DFT results

- NbRb₂F₆ in No. 164: DFT (r2SCAN) electrons per atom (filled shells, Rb 4p) 6.0, band centre from the valence band top (filled shells, Rb 4p) -11.59 eV, electrons per atom (filled shells, Nb 4d) 2.5, band centre from the valence band top (filled shells, Nb 4d) -5.68 eV, electrons per atom (filled shells, F 2p) 5.6, band centre from the valence band top (filled shells, F 2p) -6.38 eV
- Zn₅Co₆V in No. 65: DFT (r2SCAN) electrons per atom (filled shells, V 3d) 4.0, band centre from the Fermi level (filled shells, V 3d) -2.25 eV, electrons per atom (filled shells, Co 3d) 8.0, band centre from the Fermi level (filled shells, Co 3d) -1.90 eV, electrons per atom (filled shells, Zn 3d) 10, band centre from the Fermi level (filled shells, Zn 3d) -7.24 eV
- Mn(BF4)2 in C2/m: r2SCAN+U+rVV10 electrons per atom (filled shells, Mn 3d) 5.1, band centre from the valence band top (filled shells, Mn 3d) -1.36 eV, electrons per atom (filled shells, B 2p) 0.8, band centre from the valence band top (filled shells, B 2p) -6.03 eV, electrons per atom (filled shells, F 2p) 5.5, band centre from the valence band top (filled shells, F 2p) -3.78 eV
- CoY₂Sb in No. 11: DFT (r2SCAN) electrons per atom (filled shells, Y 4d) 2.1, band centre from the Fermi level (filled shells, Y 4d) -1.90 eV, electrons per atom (filled shells, Co 3d) 7.8, band centre from the Fermi level (filled shells, Co 3d) -2.05 eV, electrons per atom (filled shells, Sb 5s) 1.5, band centre from the Fermi level (filled shells, Sb 5s) -9.95 eV
- V₃Pd₂TeS₆ in No. 189: DFT (r2SCAN) electrons per atom (filled shells, Pd 4d) 9.2, band centre from the Fermi level (filled shells, Pd 4d) -2.41 eV, electrons per atom (filled shells, V 3d) 4.0, band centre from the Fermi level (filled shells, V 3d) -2.48 eV, electrons per atom (filled shells, Te 5s) 1.9, band centre from the Fermi level (filled shells, Te 5s) -11.41 eV
- YHfSbO6 in P-31c: DFT (r2SCAN) electrons per atom (filled shells, Y 4d) 1.0, band centre from the valence band top (filled shells, Y 4d) -2.42 eV, electrons per atom (filled shells, Hf 5d) 1.6, band centre from the valence band top (filled shells, Hf 5d) -2.81 eV, electrons per atom (filled shells, Sb 5s) 0.7, band centre from the valence band top (filled shells, Sb 5s) -7.24 eV
- ZnCu₂NiSc₄ in No. 166: DFT (r2SCAN) electrons per atom (filled shells, Zn 3d) 9.9, band centre from the Fermi level (filled shells, Zn 3d) -7.30 eV
- Zn₂Cu₄NiMg in No. 123: DFT (r2SCAN) electrons per atom (filled shells, Ni 3d) 9.0, band centre from the Fermi level (filled shells, Ni 3d) -1.52 eV, electrons per atom (filled shells, Cu 3d) 9.8, band centre from the Fermi level (filled shells, Cu 3d) -3.32 eV, electrons per atom (filled shells, Zn 3d) 10, band centre from the Fermi level (filled shells, Zn 3d) -7.70 eV